{"compound": "Sr7ZrSi6O21", "space_group": "R-3", "method": "r²SCAN", "electronic contribution to the dielectric constant from r2SCAN": 2.88}
{"compound": "Sc2W3O12 (scandium tungsten oxide)", "space_group": "Pbcn", "method": "r²SCAN", "electronic contribution to the dielectric constant from r2SCAN": 3.01}